Formula & Space group & System & Method & Remark & Result \\
\hline
CHC(O)O* → CC(O)O* + H* on Mo(321) & - & - & optB88-vdW//rev-vdW-DF2 & not checked against measurements & ΔE of reaction with adsorbates at infinite separation -0.54 eV \\
Ag–In pair (neutral atoms, isolated) & - & most stable electronic state found & scalar-relativistic r²SCAN & - & ΔE from the lowest to the next-lowest electronic configuration found at R = 2.2 Å 0.98 eV \\
pristine Cu(111) & - & reaction RuO4 → RuO3* + O* at a full inhibitor layer of acetylacetone (enol) (bound by Hacac → C5H7O2* + ½ H2; 2.7 per nm²), less one molecule per cell,, supercell area 1.48 nm², p$_{gas}$ = 10 Pa & transition-state theory on rev-vdW-DF2//r²SCAN+rVV10 & not checked against measurements; with estimated vibrations & Arrhenius E$_{a}$ of the reaction from the adsorbed state at 250 °C 0.71 eV; common logarithm of the forward reaction rate coefficient (per second, from the adsorbed state) at 250 °C 6.3; log10 of the reverse rate constant in s⁻¹ at 250 °C 11.8; log10 of the one-way (forward) rate per site in s⁻¹ at 250 °C, with no reverse reaction 4.2 \\
initially clean Al(100) after adsorption of 12.6 O atoms per nm² & - & simulation cell with a 1.27 nm² cross-section parallel to the surface & RPBE//r²SCAN+rVV10 & a rebuilt layer, which a real surface needn't reach; r2SCAN+rVV10 missed its lab check on level shifts & work function (WF) 3.73 eV; work function shift with respect to the unmodified surface -0.51 eV \\
Yb-doped wurtzite AlN with Yb on 4.17% of cation sites & - & zero external stress, random alloy modelled by one Al$_{46}$Yb$_{2}$N$_{48}$ SQS, no domain walls & LDA & not checked against measurements & C$_{11}$ 375 GPa; C$_{12}$ 143 GPa; C$_{13}$ 118 GPa; C$_{33}$ 343 GPa; C$_{44}$ 109 GPa \\
Si(SiH$_{3}$)$_{3}$-Cl + OH⁻ (Si-Cl cleavage in water, cluster model of halogen-etched Si) & - & adduct-free direct pathway, 1 M etchant, 3 added explicit waters & r²SCAN-D4/SMD//B3LYP-D4 & this method missed its lab check; in ωB97M-V/SMD it lies below a neighboring minimum, so is no barrier from that side & Gibbs free energy of the transition state (Si–O formation, Si–Cl cleavage, 2 H transfers) relative to the separated reactants at 25 °C 31.8 kJ mol⁻¹ \\
the gas-phase dissociative electron attachment e⁻ + GeF(NH2)3 → GeF(NH2)2⁻ + NH2 & - & - & B2GP-PLYP-D3(BJ)//ωB97X-D3(BJ) & not checked against measurements & E$_{th}$ (thermochemical, 0 K) 1.68 eV \\
gas-phase reaction SiCl4(C2H4) → SiCl4 + C2H4 & - & - & PBE0-D3(BJ) & a ligand is only loosely held & R(Si-C_LG) in the reactant, LG = leaving group 4.091 Å; total Mayer-Wiberg bond order to the leaving ligand 0.00; Q$_{Bader}$(L), L = leaving ligand, reactant geometry 0.00 e; electronic dissociation energy to unrelaxed fragments 10 kJ mol⁻¹ \\
breakup of surface-bound CH$_{3}$NH$_{2}$ into an adsorbed CH$_{2}$NH$_{2}$ fragment and one hydrogen adatom on the scandium/silicon-terminated (010) face of ScSi (c the shortest axis, b the longest) & - & - & harmonic transition-state theory on r²SCAN+rVV10//rev-vdW-DF2 & the same calculation in rev-vdW-DF2 missed its lab check on barriers & log10(k$_{rev}$/s⁻¹) at 300 °C, per site at unit coverages 2.1; log₁₀ of the surface reaction probability per collision from the gas phase at 300 °C -3.3 \\
low-density non-crystalline InGaZnO$_{4}$ (mass density 5.24 g/cm³) & - & O atom (bonded to 2 In and 2 Zn; 3.78 Å from the defect) at interstitial H (charge +1; as a hydroxyl; nearest metals Ga at 2.4 Å, Zn at 2.4 Å, In at 3.1 Å, Ga at 3.3 Å and Ga at 3.3 Å) & HSE06 on r²SCAN geometries & such values missed their lab check; a learned potential made the glass & ¹⁷O quadrupolar coupling constant C_Q 2.57 MHz \\
clean NiAl(110) surface & - & Cl atom (bonded to Al) of intact adsorbed AlCl3, adsorption density 1.08 nm⁻² & RPBE ΔSCF on r²SCAN+rVV10 geometries & not checked against measurements & Cl 2p3/2 core-electron binding energy shift (ΔCEBE) relative to Cl bound to Al in an isolated AlCl$_{3}$ molecule once the adsorbate-free substrate's work function is added -3.18 eV \\
the gas-phase dissociative ionization e⁻ + ZrF2(NH2) → ZrF2 + NH2⁺ + 2 e⁻ & - & - & PBE0-D3(BJ)//ωB97X-D3(BJ) & not checked against measurements; a ground state's spin is unsure & E$_{th}$ (thermochemical, 0 K) 15.60 eV \\
GaN & - & Si$_{\mathrm{i}}$ & DD-RSH-CAM & - & nearest-neighbour Si–N distance, charge state +4 1.71 Å; nearest-neighbour Si–N distance, charge state +2 1.80 Å; nearest-neighbour Si–N distance, charge state 0 1.63 Å \\
Ge & - & I$_{\mathrm{Ge}}$, each chemical potential set to the energy per atom of the pure element & HSE06 & an unsure finite-size correction; not checked against measurements & formation energy for E$_{F}$ in the middle of the band gap 3.58 eV; favored charge state for the Fermi level at the gap center 1 e; formation energy (charge +2, Fermi level at VBM) 2.92 eV; formation energy (charge +1, Fermi level at VBM) 3.20 eV; formation energy (charge 0, Fermi level at VBM) 3.79 eV \\
first transition state for Ga-O bond cleavage by F⁻ in the Ga$_{2}$O$_{3}$ cluster model GaF$_{2}$(H$_{2}$O)-OGa(OH)$_{2}$(H$_{2}$O) in water & - & 3 further explicit waters, etchant at 1 mol/L, a path on which the metal first binds the new group; at this point: Ga-F forms & ωB97M-V/SMD//B3LYP-D4 & - & bond order (Wiberg) of the Ga–O linkage to the departing fragment 0.49; intrinsic atomic orbital partial charge on the central gallium atom 1.43 e; partial charge on the leaving oxygen from intrinsic atomic orbital analysis -0.84 e; WBI of the forming Ga–F bond 0.14 \\
NiSi & Pnma & free-standing 0.5 nm thick (010) film, 3 atomic layers & RPBE on rescaled r²SCAN geometries & - & electronic density of states at the Fermi energy, N(E$_{F}$) 0.401 states/(eV atom) \\
amorphous InGaO_x (In/Ga = 1/5) & - & Ga atom (neighbours O at 1.87, 1.87, 1.88 and 1.96 Å; nearest metal Ga at 2.92 Å; 3.53 Å from the defect) at an O vacancy holding one H (charge 0; as H on metal; the missing O was bonded to 3 Ga; nearest metals Ga at 1.7 Å, Ga at 1.8 Å, Ga at 2.2 Å, Ga at 3.4 Å and Ga at 3.5 Å) & HSE06 on r²SCAN geometries & not checked against measurements; a learned potential made the glass; it may ionize in a larger cell; this method's Ga and In couplings were 30 to 70% too small in two measured radicals; the isotropic part lacks core polarization; this form is never the stable one in HSE06 & isotropic hyperfine coupling a$_{iso}$ of gallium-69 633 MHz; smallest-magnitude principal value of the ⁶⁹Ga hyperfine tensor 608 MHz; ⁶⁹Ga hyperfine coupling A$_{yy}$ (intermediate-magnitude principal value) 611 MHz; largest-magnitude ⁶⁹Ga A-tensor principal component 681 MHz \\
ion-pair dissociation of gaseous Al(SiH$_{3}$) into Al⁺ and SiH$_{3}$⁻ by electron impact & - & - & r²SCAN-D4//ωB97X-D3(BJ) & not checked against measurements & E$_{th}$ (thermochemical, 0 K) 7.10 eV \\
InGaZnO4 (R3m) with Zr on 11.1% of the Ga sites (1.4×10²¹ cm⁻³) & - & crystal with Ga and Zn in separate layers, periodic array of neutral dopants, at the undoped r2SCAN lattice, no spin-orbit coupling & r2SCAN & not checked against measurements & Fermi energy above the conduction band edge for jellium doping of the pure host to the same electron density 1.344 eV \\
thermal ALD of PtSi on Si-terminated PtSi(011) (b < a < c setting) using Pt(PF$_{3}$)$_{4}$ followed by SiH$_{2}$I$_{2}$ & - & doses: 10 Pa for 2 s then 100 Pa for 10 s, with 5 s purges & a mean-field microkinetic model on optB88-vdW//rev-vdW-DF2 (worse than guessing on published processes) & this model missed its lab check; growth from the precursor alone may be false; saturation is unsure, as dense layers rebuild the surface; no growth of PtSi; that may be false, as this functional puts deposition too far uphill & net Pt gain per ALD cycle at a substrate temperature of 100 °C 0.00 atoms/nm²; net Si gain per ALD cycle at a substrate temperature of 100 °C 0.00 atoms/nm² \\
clean Si(001)-(2×1) & - & neutral P atom on Si's site, cell cross-section 2.36 nm² parallel to the surface & RPBE//r²SCAN+rVV10 & r2SCAN+rVV10 missed its lab check & ΔE$_{seg}$ (L9 → L6), <0 favourable -0.12 eV \\
aqueous conversion of [Mn(C2H6O7P2)(H2O)4] (octahedral, sextet, ligand bound by 2 phosphoryl O, protonated at alcohol O and phosphoryl O ×2) to [Mn(C2H6O7P2)(H2O)5] (octahedral, sextet, ligand bound by 1 phosphoryl O, protonated at alcohol O and phosphoryl O ×2) & - & balanced by liquid water; ligand, in any protonation state: 1-hydroxyethane-1,1-diphosphonate & LC-ωPBE-D3(BJ)/SMD//B3LYP-D4 with no outer waters & not checked against measurements & ΔG° at 25 °C 23.8 kJ mol⁻¹ \\
Mo–Os pair (neutral atoms, isolated) & - & lowest-energy electronic solution found, classical scattering integral over the repulsive part of the pair potential, Mo impact on Os at rest, energy as E$_{lab}$ & scalar-relativistic r²SCAN & not checked against measurements & S$_{n}$ at 150 eV 317 eV Å²; S$_{n}$ at 451 eV 653 eV Å²; S$_{n}$ at 1504 eV 1310 eV Å²; S$_{n}$ at 4513 eV 2200 eV Å² \\
rhombohedral Bi$_{2}$Te$_{3}$ & - & As$_{\mathrm{i}}$ & HSE06 & a lower state may be missing; spin-orbit coupling matters here, and is left out; this method missed its lab check & E(-/3+) - E$_{VBM}$ 0.50 eV; E$_{CBM}$ - E(-/3+) 0.34 eV \\
the gas-phase dissociative electron attachment e⁻ + ZrCl(OMe)2 → ZrCl(OMe) + OCH3⁻ & - & - & r²SCAN-D4//ωB97X-D3(BJ) & not checked against measurements; a ground state's spin is unsure & E$_{th}$ (thermochemical, 0 K) 3.64 eV \\
AlTi$_{2}$C & P6$_{3}$/mmc, No. 194 & Co$_{\mathrm{i}}$ & r2SCAN & - & QTAIM atomic charge q(Co) -2.72 e; atomic magnetic moment of cobalt 1.24 μ_B; relaxation volume ΔV$_{rel}$ 7.5 Å^3; closest Co-Al contact 2.24 Å; closest Co-Ti contact 2.60 Å \\
monoclinic (P21/c) ZrO2 with La on 3.12% of the cation sites, Ga on 3.12% of the cation sites and compensating vacancies on 1.56% of the O sites & - & stress-free, one quasi-random Zr30LaGaO63 cell & r2SCAN & not checked against measurements & relative energy with respect to the ferroelectric Pca2_1 phase -33.3 meV per formula unit \\
SnF(OH) + F channel of gas-phase SnF$_{2}$(OH) dissociation & - & - & PBE0-D3(BJ)//ωB97X-D3(BJ) & not checked against measurements & BDE at 0 K 2.68 eV \\
a Ga vacancy with added 2 H near the interface of amorphous Al2O3 on amorphous InGa3Zn2O8 & - & 2.2 Å into the amorphous InGa3Zn2O8 from interface 1 & r2SCAN & one site in one model; a metastable level in HSE06; the glass itself may hold the carrier; includes a wider rearrangement of the stack; the same calculation in HSE06 missed its lab check & E(+1/0) − E$_{V}$, with E$_{V}$ of amorphous InGa$_{3}$Zn$_{2}$O$_{8}$ 1.40 eV \\
gaseous Zr(vinyl)(OMe)3⁻ & - & doublet, anion of: trimethoxo(vinyl)zirconium & ωB97X-D3(BJ) & the ion is at best metastable & Zr(center)–C(ligand) distance 2.301 Å; shortest Zr–O bond length (central atom to ligand) 2.003 Å; maximum centre-to-ligand Zr–O distance 2.018 Å; smallest carbon–zirconium–oxygen angle 89 °; ∠(C–Zr–O)_max 134 °; smallest angle between two Zr–O bonds at the same Zr atom 101 ° \\
otherwise hydrogen-covered silicon (110) face & - & band of the bend of SiH bonded to three Si (6 modes per cell) at the reacting site before the step SiHCl3(g) → SiCl3* + H* (at two bonded surface atoms (bare Si and bare Si)), cell covering 1.3 square nanometres & PBEsol & - & harmonic freq. (intensity-weighted avg.) 588 1/cm \\
CH$_{3}$ adsorbed on TiN(100) exposing both N and Ti atoms & - & - & rev-vdW-DF2 & - & shortest C–Ti bond length between adsorbate and surface 2.18 Å; r(C–H) within the adsorbate 1.10 Å \\